Computed values

[r2SCAN] Zr2FePt9 [P4/mmm]: mean net atomic charge of Zr from Bader analysis = 1.96 e, mean net atomic charge of Fe from Bader analysis = 1.05 e, mean net atomic charge of Pt from Bader analysis = -0.55 e
[r2SCAN] Rb3NaTiO4 [P21/c]: mean net atomic charge of Rb from Bader analysis = 0.82 e, mean net atomic charge of Na from Bader analysis = 0.86 e, mean net atomic charge of Ti from Bader analysis = 2.14 e, mean net atomic charge of O from Bader analysis = -1.37 e